Simulation summary

reaction AlH3(N(CH3)3)* → AlH3* + N(CH3)3* on Al-terminated Al3Ti(110) precovered with 6.4 I per nm², slab area 1.4 × 10⁻¹⁴ cm² per cell by harmonic transition-state theory on optB88-vdW//rev-vdW-DF2 (remark: the same calculation in rev-vdW-DF2 missed its lab check on clean surfaces' barriers; the layer has a lower arrangement that the search missed; any barrier to entering the layer is left out; only an estimate, as no saddle converged; may be too fast, as any rise to the separated fragments isn't counted) -> log10 of the reaction probability per collision from the gas (300 °C, if the layer doesn't block it) -1.7
reaction AlH3(N(CH3)3)* → AlH3* + N(CH3)3* on Al-terminated γ-TiAl(110) precovered with 8.8 CH3 per nm², slab area 1.37 × 10⁻¹⁴ cm² per cell by harmonic transition-state theory on r²SCAN+rVV10//rev-vdW-DF2 (remark: the same calculation in rev-vdW-DF2 missed its lab check on clean surfaces' barriers; the surface itself rearranges; counts from the reactant's rearranged layer; the search may have missed a lower arrangement of the layer; may include a further rebuilding of the surface; the layer is metastable; only an estimate, as no saddle converged; the slab's lower magnetic state isn't used; may be too fast, as any rise to the separated fragments isn't counted) -> log10 of the reaction probability per collision from the gas (300 °C, if the layer doesn't block it) 0.0
reaction Rh(CH2CHCHCH2)(Cp)* → Rh(CH2CHCCH2)(Cp)* + H* on Rh(111) precovered with 10.2 O per nm², slab area 1.57 × 10⁻¹⁴ cm² per cell by harmonic transition-state theory on optB88-vdW//rev-vdW-DF2 (remark: the same calculation in rev-vdW-DF2 missed its lab check on clean surfaces' barriers; any barrier to entering the layer is left out; may be too fast, as any rise to the separated fragments isn't counted) -> log10 of the reaction probability per collision from the gas (300 °C, if the layer doesn't block it) -0.1
Mo(CH2CHCH2)4* → Mo(CH2CHCH2)3(CH2CHCH)* + H* on Mo(110) precovered with 11.4 H/nm², slab area 1.75 × 10⁻¹⁴ cm² per cell by harmonic transition-state theory on RPBE//rev-vdW-DF2 (remark: any barrier to entering the layer is left out; may be too fast, as any rise to the separated fragments isn't counted) -> log10 of the reaction probability per collision from the gas (300 °C, if the layer doesn't block it) -12.5
reaction Ir(C2H4)2(acac)* → Ir(C2H4)2* + acac* on Ir(211) precovered with 2.2 Si per nm², 1.82 nm² cell, acac: acetylacetonate by harmonic transition-state theory on r²SCAN+rVV10//rev-vdW-DF2 (remark: the same calculation in rev-vdW-DF2 missed its lab check on clean surfaces' barriers; may be too fast, as any rise to the separated fragments isn't counted) -> log10 of the reaction probability per collision from the gas (300 °C) 0.0
the reaction Ru(dmpd)2* → Ru(CH3C(CH2)CHC(CH2)CH2)(dmpd)* + H* on Ru(10-15) precovered with 1.2 dmpd per nm², 1.69 nm² cell, dmpd: 2,4-dimethylpentadienyl by harmonic transition-state theory on rev-vdW-DF2 (remark: this method missed its lab check on clean surfaces' barriers; may be too fast, as any rise to the separated fragments isn't counted) -> log10 of the reaction probability per collision from the gas (300 °C, if the layer doesn't block it) 0.0
the reaction Sc(MeCp)3* → Sc(cyclo[C(CH2)CHCHCHCH])(MeCp)2* + H* on Al/Sc-terminated Al3Sc(111) precovered with 2.0 (MeCp) per nm², 2.03 nm² cell by harmonic transition-state theory on r²SCAN+rVV10//rev-vdW-DF2 (remark: the same calculation in rev-vdW-DF2 missed its lab check on clean surfaces' barriers; the surface itself rearranges; any barrier to entering the layer is left out; may be too fast, as any rise to the separated fragments isn't counted) -> log10 of the reaction probability per collision from the gas (300 °C, if the layer doesn't block it) -5.8
dissociation of Ti(CH3)Cl3* into Ti(CH3)Cl2* and Cl* on the Si-terminated C54 TiSi2(111) surface precovered with 17.6 Ti atoms/nm², slab area 1.36 × 10⁻¹⁴ cm² per cell by harmonic transition-state theory on rev-vdW-DF2 (remark: this method missed its lab check on clean surfaces' barriers; the program warned about an electronic state; may be too fast, as any rise to the separated fragments isn't counted) -> log10 of the reaction probability per collision from the gas (300 °C) 0.0
reaction SiHCl3* → SiHCl2* + Cl* on Ni-terminated δ-Ni2Si(100) (axes b < a < c) precovered with 5.7 CO per nm², slab area 1.05 × 10⁻¹⁴ cm² per cell by harmonic transition-state theory on RPBE//rev-vdW-DF2 (remark: the saddle has no imaginary mode on a rigid slab; the layer rearranges into a higher form than its reference, and a lower one may exist; the barrier may be too low, as DFT didn't follow the whole path) -> log10 of the reaction probability per collision from the gas (300 °C, if the layer doesn't block it) -17.8
the reaction MoO2Cl2* → MoO2Cl* + Cl* on Si-terminated Mo3Si(110) precovered with 8.9 Si per nm², 1.35 nm² cell by harmonic transition-state theory on RPBE//rev-vdW-DF2 (remark: no saddle, as the path falls straight to the products; may be too fast, as any rise to the separated fragments isn't counted) -> log10 of the reaction probability per collision from the gas (300 °C) 0.0
the reaction Co(acac)3* → Co(CH3C(O)CHC(CH2)O)(acac)2* + H* on Co/Si-terminated CoSi(100) precovered with 5.1 Cl per nm², 1.56 nm² cell, acac: acetylacetonate by harmonic transition-state theory on RPBE//rev-vdW-DF2 (remark: may be too fast, as any rise to the separated fragments isn't counted) -> log10 of the reaction probability per collision from the gas (300 °C, if the layer doesn't block it) -57.8
reaction Cu(hfac)(cod)* → Cu(hfac)* + cod* on Al-terminated θ-CuAl2(001) precovered with 21.9 Cu per nm², 1.83 nm² cell, cod: 1,5-cyclooctadiene, hfac: hexafluoroacetylacetonate by harmonic transition-state theory on r²SCAN+rVV10//rev-vdW-DF2 (remark: the same calculation in rev-vdW-DF2 missed its lab check on clean surfaces' barriers; the barrier may be far too high, as the path may not begin at the reactant's lowest pose; counts from the reactant's rearranged layer; the top may be too high, as its layer is in a higher form than the reactant's; the layer is metastable; only an estimate, as no saddle converged; may be too fast, as any rise to the separated fragments isn't counted) -> log10 of the reaction probability per collision from the gas (300 °C) 0.0
reaction SiH3N(CH3)2* → N(CH3)2* + SiH3* on Si-terminated NbSi2(10-12) precovered with 3.9 N(CH3)2 per nm², slab area 1.53 × 10⁻¹⁴ cm² per cell by harmonic transition-state theory on r²SCAN+rVV10//rev-vdW-DF2 (remark: the same calculation in rev-vdW-DF2 missed its lab check on clean surfaces' barriers; the layer rearranges into a higher form than its reference, and a lower one may exist; the barrier may be far too high, as the top wasn't joined to the reactant; a lower path, on which other bonds change too, may exist; no saddle, as the path falls straight to the products; may be too fast, as any rise to the separated fragments isn't counted) -> log10 of the reaction probability per collision from the gas (300 °C, if the layer doesn't block it) -11.0
reaction Al(EtCp)Cl2* → Al(EtCp)Cl* + Cl* on Al/Ru-terminated RuAl(110) by harmonic transition-state theory on RPBE//rev-vdW-DF2 -> log10 of the reaction probability per collision from the gas (300 °C) -0.7
reaction Mo((CH3)3CN)2(N(CH3)2)2* → Mo(CH3C(CH2)(CH3)N)((CH3)3CN)(N(CH3)2)2* + H* on Si-terminated tetragonal MoSi2(112) precovered with 2.4 N(CH3)2 per nm², slab area 1.65 × 10⁻¹⁴ cm² per cell by harmonic transition-state theory on RPBE//rev-vdW-DF2 (remark: the layer rearranges into a higher form than its reference, and a lower one may exist; may be too fast, as any rise to the separated fragments isn't counted) -> log10 of the reaction probability per collision from the gas (300 °C, if the layer doesn't block it) -47.4
the reaction NiCp(NO)* → Ni(NO)* + (Cp)* on Si-terminated NiSi2(111) precovered with 7.8 Cl per nm², 1.15 nm² cell by harmonic transition-state theory on RPBE//rev-vdW-DF2 (remark: the surface itself rearranges; the layer rearranges into a higher form than its reference, and a lower one may exist; any barrier to entering the layer is left out; only an estimate, as no saddle converged; may be too fast, as any rise to the separated fragments isn't counted) -> log10 of the reaction probability per collision from the gas (300 °C, if the layer doesn't block it) -33.8
the reaction SiH3N(CH3)2* → N(CH3)2* + SiH3* on Si-terminated TaSi2(10-12) precovered with 17.7 Ta per nm², 1.53 nm² cell by harmonic transition-state theory on RPBE//rev-vdW-DF2 (remark: the layer has a lower arrangement that the search missed; may be too fast, as any rise to the separated fragments isn't counted; further bonds break past the saddle) -> log10 of the reaction probability per collision from the gas (300 °C) 0.0
reaction SiH3Cl* → SiH3* + Cl* on Si-terminated CoSi2(111) precovered with 2.7 Me-amd per nm², 1.49 nm² cell, Me-amd: N,N'-dimethylacetamidinate by harmonic transition-state theory on RPBE//rev-vdW-DF2 (remark: the layer has a lower arrangement that the search missed; any barrier to entering the layer is left out; the saddle is mainly another motion than the bond's breaking) -> log10 of the reaction probability per collision from the gas (300 °C, if the layer doesn't block it) -19.4
Si3H8* → SiH3SiHSiH3* + H* on the Si-terminated tetragonal WSi2(112) surface with 9.6 CO/nm² preadsorbed, slab area 1.24 × 10⁻¹⁴ cm² per cell by harmonic transition-state theory on r²SCAN+rVV10//rev-vdW-DF2 (remark: the same calculation in rev-vdW-DF2 missed its lab check on clean surfaces' barriers; the layer has a lower arrangement that the search missed; the surface itself rearranges; counts from the reactant's rearranged layer; the top may be too high, as its layer is in a higher form than the reactant's; the search may have missed a lower arrangement of the layer; may include a further rebuilding of the surface; the layer is metastable) -> log10 of the reaction probability per collision from the gas (300 °C, if the layer doesn't block it) -23.5